Within HSE06 ΔSCF on r2SCAN+rVV10 geometries, a surface Ti atom (bonded to 4 O, and to 2 F of the adsorbate; 1.2 Å below the adsorbate-free surface's top heavy atom; Ti-O 1.78 to 2.08 Å, Ti-adsorbate F 1.98 to 2.06 Å) beside reacted MoF6 (split into F4MoO (with O from the slab, on O and Ti) and 2 × F (on Ti)) on clean rutile-TiO2(110) slab (coverage 0.87 × 10¹⁴ cm⁻²) (remark: its lab check passed, but had no case like this; other products may be lower; less sure for a transition metal in a compound) is found to have an E_B(Ti 2p3/2) − E_B(substrate Ti 2p3/2) of -0.04 eV.
Within r2SCAN+rVV10, a surface Al atom (bonded to 3 N, and to S of the adsorbate; 1.8 Å below the adsorbate-free surface's top heavy atom) beside intact adsorbed EtSH on AlN(0001) with 75% F coverage relative to the top-layer Al sites (coverage 1.00 × 10¹⁴ cm⁻²) (remark: the slab has an unscreened polarization field; a bond of the surface opens) is found to have a minimum bond distance r_min(Al–N) of 1.87 Å, a length of the longest aluminum–nitrogen bond of 1.89 Å and a substrate–adsorbate bond distance d(Al–S) of 2.39 Å.
Within DFT-r2SCAN, an O atom (bonded to 3 In; 3.59 Å from the defect) at an O vacancy holding two H (charge +2; as one H on metal and a hydroxyl; the missing O was bonded to 1 In, 2 Ga and 1 Zn; nearest metals Ga at 1.7 Å, Zn at 2.0 Å, In at 2.2 Å, Ga at 2.9 Å and In at 3.8 Å) in amorphous indium gallium zinc oxide with an atomic ratio of In:Ga:Zn = 2:1:1 (remark: such values missed their lab check; a learned potential made the glass) is found to have an oxygen-17 quadrupolar coupling C_Q of 5.54 MHz and an electric field gradient asymmetry parameter of 0.42.
An O atom (neighbours Ga at 1.86 Å (which has 4 O), Zn at 1.91 Å (4 O), Zn at 2.00 Å (4 O), Zn at 2.14 Å (5 O); 3.31 Å from the defect) at an O vacancy with one H 3.7 Å away (charge -1; as H on metal; the missing O was bonded to 1 Ga and 3 Zn; the metals nearest to the vacant site are Ga at 1.3 Å, Ga at 1.7 Å, Zn at 2.3 Å, Zn at 3.3 Å and Zn at 3.4 Å) in amorphous indium gallium zinc oxide with an atomic ratio of In:Ga:Zn = 1:3:6 was studied in LAK on r2SCAN geometries (remark: such values missed their lab check; a learned potential made the glass; metals trap two of the electrons, and in HSE06 such forms are almost never as stable as charge +1), where its oxygen-17 quadrupolar coupling C_Q equals 2.08 MHz and its electric field gradient asymmetry parameter equals 0.67.